Calculated properties

When mobile holes (h⁺) in BaO6Sc2Sr2 (I4/mmm) is calculated with HSE06 with spin–orbit coupling, the highest power factor normalised by the relaxation time at room temperature is 8.0 ×10¹⁰ W/(m K² s), the highest power factor normalised by the relaxation time at 600 K is 22 ×10¹⁰ W/(m K² s) and the highest power factor normalised by the relaxation time at 900 K is 36 ×10¹⁰ W/(m K² s).